DFT results

formula	symmetry	theory	result
monoclinic K$_{2}$YPuTe$_{4}$	P2/m, #10	r2SCAN+rVV10	field gradient Vzz (Y) 0.56 ×10²¹ V/m²; field gradient's asymmetry (Y) 0.50
tetragonal BaMgAuSn$_{2}$	I$\bar{4}$m2, #119	r²SCAN	field gradient Vzz (Ba) 2.31 ×10²¹ V/m²; field gradient's asymmetry (Ba) 0.00; quadrupole coupling size (Ba) 13.2 MHz; highest NQR line (Ba) 6.59 MHz; field gradient Vzz (Mg) -0.97 ×10²¹ V/m²; field gradient's asymmetry (Mg) 0.00